formula & space group & system & method & result \\
\hline
ThCr2Si2-type BaRu2As2 & - & - & PBEsol & electronic density of states near the Fermi level (within about 0.2 eV) 0.345 states/eV per atom; modulus of rigidity (Hill average) 45.35 GPa; aggregate Young's modulus Y (VRH) 115.8 GPa; elastic constant C11 180.6 GPa; elastic constant C12 76.71 GPa; elastic constant C13 58.86 GPa \\
Y3Li2Ag & P4/mmm & - & WC & electronic density of states near the Fermi level (within about 0.2 eV) 0.983 states/eV per atom \\
NbGe2 & I4/mmm & - & LDA & electronic density of states near the Fermi level (within about 0.2 eV) 0.305 states/eV per atom; average band velocity magnitude at EF 6.961 10⁵ m/s \\
Zr2AlC & P63/mmc & using the Ti2AlC cell parameters & rMS-RPBEl & electronic density of states near the Fermi level (within about 0.2 eV) 0.632 states/eV per atom \\
CuSiAsSe & R3m & - & r2SCAN & electronic density of states near the Fermi level (within about 0.2 eV) 0.065 states/eV per atom \\
HfAu3 & I4/mmm & - & HISS & electronic density of states near the Fermi level (within about 0.2 eV) 0.364 states/eV per atom; average band velocity magnitude at EF 7.787 10⁵ m/s \\
MgSc2CAs & P4/mmm & - & PBEsol & electronic density of states near the Fermi level (within about 0.2 eV) 0.391 states/eV per atom; modulus of rigidity (Hill average) 75.72 GPa; aggregate Young's modulus Y (VRH) 182.1 GPa; elastic constant C11 233.4 GPa; elastic constant C12 42.56 GPa; elastic constant C13 39.02 GPa \\
Hf2ZrVN4 & P-6m2 & - & AM05 & electronic density of states near the Fermi level (within about 0.2 eV) 0.545 states/eV per atom \\
LuAg2 & I4/mmm & - & MS2 & electronic density of states near the Fermi level (within about 0.2 eV) 0.341 states/eV per atom; average band velocity magnitude at EF 6.691 10⁵ m/s \\
WTi3C4 & Pmm2 & - & LDA & electronic density of states near the Fermi level (within about 0.2 eV) 0.784 states/eV per atom \\
NbNi4Ga & C2/m & -2% isotropic strain within the (010) plane & LDA & electronic density of states near the Fermi level (within about 0.2 eV) 0.594 states/eV per atom \\
TiCr5Ga2 & P-4m2 & - & LDA & electronic density of states near the Fermi level (within about 0.2 eV) 0.816 states/eV per atom \\
ZrMoSi & P-62m & - & r2SCAN+D3(BJ)-ATM+SOC & electronic density of states near the Fermi level (within about 0.2 eV) 1.023 states/eV per atom \\
Hg2BrI & P42cm & on the lattice of Au2BrI & r2SCAN & electronic density of states near the Fermi level (within about 0.2 eV) 0.898 states/eV per atom \\
Pt3CuAl2 & P3m1 & +2.4% isotropic strain within the (0001) plane & r2SCAN & electronic density of states near the Fermi level (within about 0.2 eV) 0.467 states/eV per atom; strain-induced change in total energy 13.24 meV/atom; average in-plane stress (tensile positive) 5.738 GPa \\
Ta4GaGeC2 & P-6m2 & - & r2SCAN+D3(BJ)-ATM+SOC & electronic density of states near the Fermi level (within about 0.2 eV) 0.348 states/eV per atom \\